Calculated properties

CuIrO$_2$ [R$\bar{3}$m], temperature: 300 by Boltzmann equation in PET-MAD, on a structure that the potential relaxed and DFT didn't => mean lattice thermal conductivity at 300 K by the Boltzmann equation in a learned potential 20.18 W/(m K), lattice thermal conductivity in its best direction at 300 K by the Boltzmann equation in a learned potential 20.53 W/(m K), lattice thermal conductivity in its worst direction at 300 K by the Boltzmann equation in a learned potential 19.48 W/(m K), ratio of the best direction's lattice thermal conductivity to the worst's at 300 K by the Boltzmann equation in a learned potential 1.05, mean lattice thermal conductivity with one isotope of each element at 300 K by the Boltzmann equation in a learned potential 20.68 W/(m K), mean width of the phonons, as a share of their frequency, at 300 K by the Boltzmann equation in a learned potential 3.64 %
Be9O6N2 [P63/mmc] by DD-RSH-CAM => computed excess of the least direct gap over the band gap by DD-RSH-CAM 0.48 eV
LiNbO3-type FeScO3 [R3c] by r²SCAN+U => magnetic moment 0.00 μB/atom
Ag2CdSiTe4 [I-42m], temperature: 300 by r²SCAN+rVV10 => lattice thermal conductivity along c at 300 K by the Boltzmann equation in r2SCAN 0.61 W/(m K)
PbSn$_2$PoTe$_2$ [I4/mmm] by r²SCAN+rVV10 => shear modulus 29 GPa, Young's modulus 71 GPa
Mg$_5$In [Cmcm] by r²SCAN, for the best-conducting or the mean polarisation => energy of the lowest plasmon for the best-conducting or the mean polarisation 11.25 eV
Ga$_4$SiO$_8$ [C2/m] by DFT-r2SCAN => bulk modulus 186 GPa
LuAl$_3$S$_6$ [R3] by DFT-r2SCAN => bulk modulus 95 GPa
Al$_2$Zr$_5$N$_8$ [P$\bar{3}$m1] by DFT-r2SCAN => magnetic moment 0.00 μB/atom
SrLaZrTaO$_4$N$_2$ [P2$_1$], gap: HSE06, wavelength: 775, thickness: 500 by DFT-r2SCAN => computed Kane energy of the transition across the least direct gap 0.09 eV
LiPt$_4$InBi$_3$ [P$\bar{6}$m2] by r²SCAN, intrinsic part, bands filled at 300 K => spin Hall conductivity in r2SCAN 41 ħ/e S/cm, spin Hall conductivity in r2SCAN with the spin along its own flow 339 ħ/e S/cm
InNb$_6$N$_3$ [P6$_3$/mmc], spin-orbit: if heavy by linear response in r²SCAN => electron-phonon coupling λ 0.81
chalcopyrite BeCN$_2$ [I$\bar{4}$2d] by r²SCAN+rVV10 => formation energy -0.54 eV/atom
Li$_2$CuVSe$_2$S$_2$ [P2] by DFT-HSE06 => computed least direct gap 2.43 eV
Ta$_3$As$_2$ [I4/mmm] by r²SCAN+rVV10 => shear modulus 88 GPa, Young's modulus 211 GPa
GdAu$_3$O$_6$ [I4$_1$/a] by DFT-r2SCAN => density 10.17 g/cm³, energy above competing phases -10 meV/atom, cohesive energy 4.23 eV/atom